DFT results

optB88-vdW run on ordered Zr₀.₅Ti₀.₅SeTe in P3̄m1 finished: density of states within about 0.2 eV of the Fermi level = 0.308 states/eV per atom
BEEF-vdW run on Ni₂Ru₄Ti₂B in I4/mmm finished: density of states within about 0.2 eV of the Fermi level = 0.608 states/eV per atom
r2SCAN meta-GGA run on BC₂V₆ in R3̄, biaxially strained by -1% in the (0001) plane finished: density of states within about 0.2 eV of the Fermi level = 0.692 states/eV per atom, energy relative to the unstrained cell = 3.731 meV/atom, mean in-plane stress, positive in tension = -5.487 GPa
WC run on SrNi2P2 in I4/mmm, +2.4% biaxial strain in the (110) plane, other dimensions held finished: density of states within about 0.2 eV of the Fermi level = 0.639 states/eV per atom